Calculated properties

We ran r2SCAN+rVV10 on α-quartz SiO2(10-10) with 7.6 vicinal silanols per nm², after replacing 5.3 OH per nm² by Cl (lateral cell area of 1.31 nm²) and found that its broken backbonds per supercell is 0.

We ran r2SCAN+rVV10 on pristine rutile SnO2(110) after substitution of 2 F for each of 1.6 O/nm² (lateral cell area of 1.29 nm²) (remark: sensitive to the slab's thickness) and found that its broken backbonds per supercell is 0.

When initially bare hexagonal La2O3(0001), after replacing 1.7 O per nm² by 2 Cl each (1.20 nm² cell) is calculated with r2SCAN+rVV10, the broken backbonds per supercell is 0.

We ran r2SCAN+rVV10 on N/Rh(100) with 7.0 N atoms nm⁻² adsorbed on the originally clean surface (lateral cell area of 1.15 nm²) (remark: its electronic state is in doubt; r2SCAN+rVV10's magnetism here may be an artefact) and found that its broken backbonds per supercell is 0.

We ran r2SCAN+rVV10 on I/Al(100) with 12.6 I atoms nm⁻² adsorbed on the originally clean surface (lateral cell area of 1.27 nm²) (remark: a lower structure may exist; a rebuilt layer, which a real surface needn't reach) and found that its broken backbonds per supercell is 32.

We ran r2SCAN+rVV10 on the fluorinated anatase TiO2 (001) surface bearing 4.7 terminal F/nm², after 2.3 O/nm² were each substituted by 2 F (lateral cell area of 1.28 nm²) (remark: a rebuilt layer, which a real surface needn't reach) and found that its broken backbonds per supercell is 1.

When the clean ZrN(100) surface after uptake of 1.2 I atoms/nm² (lateral cell area of 0.84 nm²) is calculated with r2SCAN+rVV10, the broken backbonds per supercell is 0.

We ran r2SCAN+rVV10 on N/Nb(110) with 19.6 N atoms nm⁻² adsorbed on the originally clean surface (lateral cell area of 0.92 nm²) and found that its broken backbonds per supercell is 0.